Si$_{0.5}$Ge$_{0.5}$(100) with every Si–Ge dimer saturated by OH (on Si) and H (on Ge), adjacent dimers in a row oppositely oriented, Xe atom (no bond to the surface) of reacted XeF2 (split into Xe (with no bond to the surface), F (on Ge) and F (on Si)), coverage 0.82 per nm² by HSE06 ΔSCF on r2SCAN+rVV10 geometries (remark: its lab check passed, but had no case like this; one random arrangement of the alloy; other products may be lower) -> E$_{B}$(Xe 3d5/2) (adsorbate-free surface E$_{vac}$ = 0, calibrated to one experimental line) 675.34 eV
hydroxylated hexagonal La$_{2}$O$_{3}$(0001) surface at a coverage of 10.0 OH nm⁻², O atom (in C5H7O2; bonded to C, and to La of the surface) of reacted acetylacetone (enol) (split into C5H7O2 (on La) and H (on O)), coverage 0.83 per nm² by HSE06 ΔSCF on r2SCAN+rVV10 geometries (remark: its lab check passed, but had no case like this; one of several forms of this termination; the surface is metastable, as it has a lower form; other products may be lower; a little less sure, as it converged slowly) -> E$_{B}$(O 1s) (adsorbate-free surface E$_{vac}$ = 0, calibrated to one experimental line) 535.04 eV
reaction Co(Me-amd)2* → Co(Me-amd)* + Me-amd* on Si-terminated CoSi2(111) precovered with 16.1 Si per nm², 1.49 nm² cell, Me-amd: N,N'-dimethylacetamidinate by harmonic transition-state theory on optB88-vdW//rev-vdW-DF2 (remark: the same calculation in rev-vdW-DF2 missed its lab check on clean surfaces' barriers; the saddle has no imaginary mode on a rigid slab; may be too fast, as any rise to the separated fragments isn't counted) -> log10 of the forward rate constant in s⁻¹ at 200 °C 5.0, log10 of the forward rate constant in s⁻¹ at 300 °C 6.4, log10 of the forward rate constant in s⁻¹ at 400 °C 7.4, log10 of the reaction probability per incident gas molecule at 300 °C 0.0
an O dangling bond (backed by two Hf) near the interface of amorphous HfO2 on monolayer MoS2, 1.2 Å into the amorphous HfO2 from interface 2 by TASK (remark: one site in one model; the defect moves or rebonds away from this site; the same calculation in HSE06 missed its lab check) -> trap level E$_{t}$(+1/-1) measured from E$_{V}$ of the MoS$_{2}$ monolayer 0.25 eV
amorphous In-Ga oxide (In:Ga = 1:2), H atom (neighbours Ga at 1.59 Å (which has 3 O), Ga at 2.00 Å (4 O); nearest O at 2.52 and 2.55 Å) at an O vacancy holding one H (charge -1; as H on metal; the missing O was bonded to 3 Ga; nearest metals Ga at 1.6 Å, Ga at 2.1 Å, Ga at 2.9 Å, In at 3.1 Å and In at 3.4 Å) by HSE06 on r2SCAN geometries (remark: such values missed their lab check, which had only other elements; a learned potential made the glass; metals trap two of the electrons, and in HSE06 such forms are almost never as stable as charge +1; includes a lasting rearrangement of the glass) -> ²H quadrupole coupling C_Q (eQV_zz/h) 0.086 MHz, asymmetry parameter η of the electric field gradient tensor 0.12
AlN, complex formed by titanium substituting for aluminum and yttrium substituting for aluminum, charge -1, spin 1, about Cs symmetry by DD-PBE0 on HSE06 geometries -> net unpaired spin on all aluminum atoms combined 0.18 electrons, net unpaired spin on all nitrogen atoms combined 0.26 electrons, net unpaired spin on all titanium atoms combined 1.50 electrons, net unpaired spin on all yttrium atoms combined 0.06 electrons
Zn$_{2}$SnO$_{4}$ (P$_{4122}$), with 6.25% of O replaced by Cl (3.1 × 10^21 cm^-3), periodic array of neutral dopants, site beside 3 Zn and 1 Sn, at the undoped r2SCAN lattice, no spin-orbit coupling by LAK on r2SCAN geometries (remark: the same calculation in HSE06 missed its lab check) -> theoretical bandgap shift upon doping, measured between the host-like band edges 0.073 eV
normal C-O bond close to the 4H-SiC(1$\bar{1}$00)/SiO$_{2}$ interface, 0.4 Å into the amorphous SiO2 from interface 1, total charge 0, reaction: C-O + H2O → C-OH + H-O by r2SCAN+rVV10 + transition-state theory with a kT/h prefactor (remark: one path at one site in one model; may include a change elsewhere in the stack; the products have a lower arrangement; not checked against measurements) -> log10 k_−1 (k_−1 in s⁻¹, reverse step, ZPE-corrected) at 125 °C -3.2, log10 k_−1 (k_−1 in s⁻¹, reverse step, ZPE-corrected) at 400 °C 3.6
polar orthorhombic HfO$_{2}$ in #29, complex formed by an interstitial hydrogen atom and an interstitial hydrogen atom, charge -2, C1 symmetry, local vibrational mode: the 5th highest of 6, shared by the defect's H and H by DFT-r2SCAN -> proportion of the vibrational mode's kinetic energy carried by the defect H with the larger separation from its closest Hf 0.72, fraction of the mode's kinetic energy on the defect H atom that is closer to its nearest Hf 0.24
CH$_{3}$CH$_{2}$CH$_{3}$ on aluminum-terminated D0₂₃-structured ZrAl$_{3}$(110) by rev-vdW-DF2 -> ΔZPE_ads 0.01 eV, net atoms-in-molecules (AIM) charge of the adsorbate -0.07 e, change in work function due to adsorption of one adsorbate per 1.47 nm² -0.07 eV, ω$_{max}$ of the adsorbate (harmonic) 3002 cm⁻¹
beta-Si$_{3}$N$_{4}$, complex formed by hafnium substituting for silicon and silicon on the nitrogen site, charge 0, spin 1/2, on the N site with 3 Si at a mean 1.74 Å, about C1 symmetry, nucleus: Si with 1 N at 2.03 Å and 2 Si at 2.34 to 2.35 Å, part of the defect and with the most spin by DFT-HSE06 (remark: the isotropic part lacks core polarization) -> weakest principal silicon-29 hyperfine coupling -31.7 MHz, middle principal silicon-29 HFC value by magnitude -40.7 MHz, largest-magnitude principal value of the ²⁹Si hyperfine tensor -210 MHz
a-InGaO (In:Ga = 2:1), Ga atom (with a share of the trapped electrons; neighbours O at 1.87, 1.91 and 1.93 Å; nearest metal In at 2.93 Å; 1.49 Å from the defect) at an O vacancy (charge 0; the missing O was bonded to 1 In and 2 Ga; nearest metals Ga at 1.5 Å, In at 2.1 Å, Ga at 2.1 Å, In at 3.0 Å and In at 3.5 Å) by HSE06 ΔSCF on r2SCAN geometries (remark: not checked against measurements; a learned potential made the glass) -> Ga 2p core-level binding energy shift relative to the Ga average in the defect-free film -0.63 eV
GaF3(01-12) with one added GaF3 unit, reaction Ga* + 3 F* + NH3(g) → GaF3(NH3)(g) at the added Ga atom (originally bonded to 6 F), 2.01 nm² cell by RPBE//r2SCAN+rVV10 (remark: not checked against measurements) -> total reaction energy per atom removed -0.36 eV
a-GaZnO (Ga:Zn = 1:1), Ga atom (bonded to 4 O; 3.85 Å from the defect) (the higher in coupling of 2 such) at an O vacancy holding two H (charge +2; as one H on metal and a hydroxyl; the missing O was bonded to 2 Ga and 1 Zn; nearest metals Zn at 1.7 Å, Ga at 1.8 Å, Ga at 3.0 Å, Ga at 3.1 Å and Ga at 3.6 Å) by HSE06 on r2SCAN geometries (remark: such values missed their lab check; a learned potential made the glass; includes a lasting rearrangement of the glass) -> ⁷¹Ga quadrupolar coupling constant C_Q 11.0 MHz
diffusion of the Si vacancy along the coincidence interface of B20 CoSi(001) with N-terminated TiN(111), matched at 6:15 surface cells, rotated by 0°, TiN strained by 1.5% and -2.4% by RPBE (remark: the same calculation in r2SCAN missed its lab check; an idealized interface; not relaxed in its magnetic state; the interface was relaxed in a higher electronic state) -> diffusion barrier along [100] 1.08 eV, diffusion barrier along [010] 1.53 eV, migration barrier along the easiest direction, referenced to bulk 0.16 eV, migration barrier in the easiest direction minus the bulk's, plus the segregation energy -0.79 eV
amorphous InGaZnO4 with 6.9 OH per nm², reaction O-SnBr3* + H2O → O-SnBr2(OH)* + HBr (co-reactant's ligand exchange; following O-H* + SnBr4 → O-SnBr3* + HBr; the grafted Sn is bonded to three O of the surface), 1.16 nm² cell by transition-state theory on RPBE//r2SCAN+rVV10 (remark: r2SCAN+rVV10 missed its lab check on barriers; a lower path may exist; one patch of a glass that a learned potential made; other bonds change too; the barrier may be largely the molecule's release from another site; the saddle may be that of another motion; this method's largest rise lies between other states) -> base-10 logarithm of the rate constant (s⁻¹) at 400 °C, with the adsorbed state as the initial state 4.2
2H-MoTe2 in P63/mmc, interstitial Ni, with the pure elements as reservoirs by rev-vdW-DF2 with HSE06 band edges (remark: a lower state may be missing; not checked against measurements) -> defect formation energy at mid-gap 0.74 eV, q minimizing the formation energy E$_{f}$(q) at E$_{F}$ = E$_{g}$/2 above the VBM 0.00 e
InP, gallium substituting for phosphorus, charge +3, spin 1/2, about Cs symmetry, nucleus: In with 4 P at 2.54 to 2.58 Å, 6.51 Å from the atom with the most spin, mean of 2 alike by DFT-HSE06 (remark: this charge is never the stable one; the isotropic part lacks core polarization) -> ¹¹⁵In isotropic hyperfine constant 14.0 MHz, ¹¹⁵In anisotropic HF coupling A$_{aniso}$ (A∥ = A$_{iso}$ + 2A_aniso) 4.29 MHz
bare Ge(100) p(2×2) surface with tilted dimers, surface Ge atom (bonded to 3 Ge, and to Zr of the adsorbate; 0.2 Å below the adsorbate-free surface's top heavy atom; one of 2 alike) beside intact adsorbed Zr(NMe2)4, coverage 0.78 per nm² by r2SCAN ΔSCF on r2SCAN+rVV10 geometries (remark: its lab check passed, but had no case like this; a 3p hole stands in for the 3d one) -> E$_{B}$(Ge 3d5/2) (adsorbate-free surface E$_{vac}$ = 0, calibrated to one experimental line) 33.28 eV, ΔBE(Ge 3d5/2) vs. the substrate peak -0.52 eV, Ge 3d5/2 BE shift from the substrate line (initial-state part only) -0.57 eV, Ge 3d5/2 XPS shift due to final-state effects, measured from the substrate's own peak 0.05 eV
post-reactive complex for PtCl2(CO)2 + In(CH3)3 → Pt(CH3)Cl(CO)2 + In(CH3)2Cl (ligand exchange, gas phase), 2S+1 = 1 by ωB97X-D3(BJ) -> S$_{rel}$ (298 K, 1 bar, separated reactants as zero) -174.1 J/(mol K), internuclear distance R(Cl–In) of the additional bond between the two reactant fragments 2.68 Å, Cl-In MBO (additional reactant–reactant bond) 0.32, Hirshfeld charge of the first reactant fragment -0.02 e
a-GaZnO (Ga:Zn = 5:1), Ga atom (bonded to 6 O; to 5 O without the defect; 2.31 Å from the defect) at interstitial H (charge +1; as a hydroxyl; nearest metals Ga at 2.3 Å, Zn at 2.3 Å, Ga at 2.6 Å, Ga at 2.7 Å and Ga at 2.8 Å) by DFT-r2SCAN (remark: not checked against measurements; a learned potential made the glass; includes a lasting rearrangement of the glass; without the cell's charged background, about 0.2 eV higher per unit of positive charge; with the core hole its sign may differ) -> initial-state Ga 1s core-level binding energy shift relative to the Ga average in the defect-free film 0.31 eV, Ga 1s binding energy shift without final-state effects, relative to the same atom in the absence of the defect 0.32 eV
amorphous In-Ga-Zn oxide (In:Ga:Zn = 5:1:3), H atom (neighbours In at 1.80 Å (which has 4 O), In at 1.93 Å (5 O); nearest O at 2.55 and 2.72 Å) at interstitial H (charge -1; as H on metal; nearest metals In at 1.8 Å, In at 1.9 Å, Zn at 2.8 Å, Ga at 2.9 Å and Zn at 3.2 Å) by HSE06 on r2SCAN geometries (remark: such values missed their lab check, which had only other elements; a learned potential made the glass; usually not the lowest form at this charge) -> ²H quadrupole coupling C_Q (eQV_zz/h) 0.072 MHz, asymmetry parameter η of the electric field gradient tensor 0.19
GaN, complex formed by iron substituting for gallium and a native nitrogen interstitial, charge -1, spin 3/2, about Cs symmetry, nucleus: Ga with 5 N at 1.92 to 2.03 Å, 3.17 Å from the atom with the most spin by PBEsol on HSE06 geometries (remark: the isotropic part lacks core polarization) -> ⁶⁹Ga isotropic hyperfine coupling 0.02 MHz, axial hyperfine coupling constant b of ⁶⁹Ga (with A∥ = a + 2b) 0.88 MHz
one Cs atom on free-standing monolayer 1H-WSe2 with two neighbouring Se vacancies in the upper face, at the transition state for passing through by r2SCAN+rVV10 -> distortion energy of the sheet 7.20 eV